Compound  Symmetry  Functional  Result
rhombohedral Be$_{3}$Ta  R$\bar{3}$m  DFT (r2SCAN)  average Bader volume per Ta atom 16.9 Å3; average Bader volume per Be atom 8.2 Å3
monoclinic rubidium ozonide  P2$_{1}$  DFT (r2SCAN)  average Bader volume per Rb atom 26.2 Å3; average Bader volume per O atom 14.7 Å3
Pr5CuBi3  P63/mcm  r2SCAN+rVV10  average Bader volume per Pr atom 24.3 Å3; average Bader volume per Cu atom 23.5 Å3; average Bader volume per Bi atom 40.3 Å3
Rb3KNa2Br6  C2/m  r2SCAN+rVV10  average Bader volume per Rb atom 28.9 Å3; average Bader volume per K atom 21.1 Å3; average Bader volume per Na atom 10.5 Å3; average Bader volume per Br atom 46.5 Å3
LaSc5In4  P4/mmm  DFT (r2SCAN)  average Bader volume per La atom 34.1 Å3; average Bader volume per Sc atom 15.2 Å3; average Bader volume per In atom 32.1 Å3
Al2Ti7O15  P-1  r2SCAN+U  average Bader volume per Al atom 3.6 Å3; average Bader volume per Ti atom 7.5 Å3; average Bader volume per O atom 12.9 Å3
cubic PtNiSc$_{2}$  Fm$\bar{3}$m  DFT (r2SCAN)  average Bader volume per Sc atom 10.4 Å3; average Bader volume per Ni atom 18.8 Å3; average Bader volume per Pt atom 27.4 Å3
TaPt6In  P4/mmm  DFT (r2SCAN)  average Bader volume per Ta atom 11.5 Å3; average Bader volume per Pt atom 17.1 Å3; average Bader volume per In atom 13.3 Å3
orthorhombic Au$_{6}$Ag$_{2}$Sb  Cmmm  DFT (r2SCAN)  average Bader volume per Ag atom 16.6 Å3; average Bader volume per Au atom 19.5 Å3; average Bader volume per Sb atom 19.1 Å3
tetragonal Pt$_{2}$PdV  P4/mmm  DFT (r2SCAN)  average Bader volume per V atom 9.5 Å3; average Bader volume per Pd atom 14.7 Å3; average Bader volume per Pt atom 17.3 Å3
CaFeAl11  C2/m  DFT (r2SCAN)  average Bader volume per Ca atom 13.8 Å3; average Bader volume per Fe atom 22.1 Å3; average Bader volume per Al atom 16.5 Å3
orthorhombic Pd$_{5}$Sr$_{2}$Sb$_{3}$  Ibam  DFT (r2SCAN)  average Bader volume per Sr atom 19.1 Å3; average Bader volume per Pd atom 22.4 Å3; average Bader volume per Sb atom 24.9 Å3
monoclinic C$_{3}$H$_{9}$ClN$_{2}$O$_{2}$  P2$_{1}$  r2SCAN+rVV10  average Bader volume per C atom 6.2 Å3; average Bader volume per H atom 3.9 Å3; average Bader volume per O atom 17.2 Å3; average Bader volume per N atom 14.5 Å3; average Bader volume per Cl atom 34.7 Å3
tetragonal GaPd$_{4}$Ca$_{2}$As$_{3}$  P$\bar{4}$m2  DFT (r2SCAN)  average Bader volume per Ca atom 13.9 Å3; average Bader volume per Pd atom 20.4 Å3; average Bader volume per Ga atom 16.1 Å3; average Bader volume per As atom 20.9 Å3
MnH2P3O10·2H2O  P2/c  r2SCAN+U+rVV10  average Bader volume per Mn atom 7.5 Å3; average Bader volume per H atom 1.7 Å3; average Bader volume per P atom 2.8 Å3; average Bader volume per O atom 16.8 Å3
SrZnOS  Pbca  DFT (r2SCAN)  average Bader volume per Sr atom 18.2 Å3; average Bader volume per Zn atom 12.6 Å3; average Bader volume per O atom 16.3 Å3; average Bader volume per S atom 30.8 Å3